Simulation summary

According to DFT (PBEsol), the band of the O-H stretch of weakly hydrogen-bonded OH bonded to Si (one mode per cell) at the reacting site before the step O-HfCl3* + tBuOH → O-HfCl2(OtBu)* + HCl (earlier: HfCl4 binds at O-H and loses Cl as HCl) on α-cristobalite SiO2(101) with a single-silanol density of 4.9 nm⁻² (cell area 1.6 nm²) (remark: such values missed their lab check in r2SCAN+rVV10) has a harmonic wavenumber of 3611 cm-1. According to rev-vdW-DF2, the band of the bend of OH bonded to two Hf (mixed with the motion of the slab's own bonds; the 5th highest in wavenumber of 5 such; one mode per cell) at the reacting site before the step O-H* + RuCp2 → O-Ru(C5H5)* + CpH on hydroxylated monoclinic HfO2(-111), with 2.3 terminal OH and 2.3 bridging OH per nm² (1.3 nm² cell) (remark: such values missed their lab check in r2SCAN+rVV10) has a harmonic wavenumber of 562 cm-1. At the rev-vdW-DF2 level, the band of the antisymmetric N-C stretch of CH3 bonded to N (one mode per cell) at the reacting site after the step N-Hf(NH2)(NMe2)2* + NH3 → N-Hf(NH2)2(NMe2)* + HNMe2 (earlier: Hf(NMe2)4 binds at N-H and loses NMe2 as HNMe2, then NH3 replaces the grafted group's NMe2 with NH2, releasing HNMe2) on β-Si3N4(0001) with 6.0 NH2 and 6.0 NH per nm² (1.5 nm² cell) (remark: such values missed their lab check in r2SCAN+rVV10; the product may have lower forms) shows a harmonic wavenumber of 1147 cm-1.